Computed values

Within DFT-HSE06, In4AgAu(101) [P4/mmm, No. 123] (d_slab = 15.1 Å) (remark: doubtful: it includes the strain energy of another functional's geometry) is found to have a surface energy σ of 0.6 J/m2.
Within r2SCAN+SOC, Zr2Sb(100) [I4/mmm, No. 139] (d_slab = 10.2 Å) (remark: doubtful: it includes the strain energy of another functional's geometry) is found to have a surface energy σ of 1.6 J/m2.
Within PET-OMat-S (machine-learned potential), BiSn5Se6(010) [C2/m, No. 12] (d_slab = 18.6 Å) is found to have a surface energy σ of 0.2 J/m2.
Within DFT-PBEsol, Pt5Co(10-10) [P-62m, No. 189] (d_slab = 12.3 Å) is found to have a surface energy σ of 2.3 J/m2.